First-principles data

AlDy3N (Pm-3m) was studied in MS2, where its density of states within about 0.2 eV of the Fermi level equals 1.667 states/eV per atom, its spin polarisation near the Fermi level equals -85.23 % and its largest spin moment on one atom equals 4.677 μB.
Within LDA, MoPbO5 (Amm2) (lattice parameters set to SnMoO5 values) (remark: doubtful) is found to have a density of states within about 0.2 eV of the Fermi level of 0.075 states/eV per atom.
Within AM05, rock-salt AgF (Fm-3m) ((110) in-plane biaxial strain of +1%, no out-of-plane cell relaxation) (remark: doubtful) is found to have a density of states within about 0.2 eV of the Fermi level of 0.182 states/eV per atom.
Within r²SCAN, ZnPtY2 (P4/mmm) ((001) in-plane biaxial strain of +1%, no out-of-plane cell relaxation) is found to have a density of states within about 0.2 eV of the Fermi level of 0.534 states/eV per atom, a mean Fermi velocity of 5.234 10⁵ m/s, an energy relative to the unstrained cell of 2.616 meV/atom and a mean in-plane stress, positive in tension of 2.034 GPa.
Hf3Zr2N5 (R-3m) was studied in vdW-DF-C09, where its density of states within about 0.2 eV of the Fermi level equals 0.320 states/eV per atom.
Within rSCAN, Ru2Mo (Fd-3m) is found to have a density of states within about 0.2 eV of the Fermi level of 1.357 states/eV per atom.
Within r²SCAN, Ni2Nb2GeSi3 (Pm) is found to have a density of states within about 0.2 eV of the Fermi level of 0.431 states/eV per atom.
Within PBE, Si5C3Ge2 (Imm2) ([001] axis strained uniaxially by +2%) is found to have a density of states within about 0.2 eV of the Fermi level of 0.149 states/eV per atom, an energy relative to the unstrained cell of 2.240 meV/atom and a uniaxial stress, positive in tension of 2.643 GPa.
Within BLYP, A15 Ta3Si (Pm-3n) is found to have a density of states within about 0.2 eV of the Fermi level of 1.181 states/eV per atom.
PdPt4 (R-3m) (biaxial ε_∥ = -0.8%, (0001) plane) was studied in PBE, where its density of states within about 0.2 eV of the Fermi level equals 1.849 states/eV per atom, its energy relative to the unstrained cell equals 1.946 meV/atom and its mean in-plane stress, positive in tension equals -2.661 GPa.
Ru6MoW (P-6m2) (biaxial ε_∥ = +3%, (0001) plane) was studied in PBEsol, where its density of states within about 0.2 eV of the Fermi level equals 1.042 states/eV per atom, its energy relative to the unstrained cell equals 45.09 meV/atom and its mean in-plane stress, positive in tension equals 15.85 GPa.
Within LDA, Al6CoRu3 (P3m1) is found to have a density of states within about 0.2 eV of the Fermi level of 0.501 states/eV per atom.